## anatase TiO2 (I41/amd), Al on Ti's site next to N on O's site
HSE06 results
(4+/1+) thermodynamic transition level above the valence band edge: 2.26 eV
(4+/1+) thermodynamic transition level below the conduction band edge: 1.38 eV
(1+/2−) thermodynamic transition level above the valence band edge: 2.40 eV
(1+/2−) thermodynamic transition level below the conduction band edge: 1.25 eV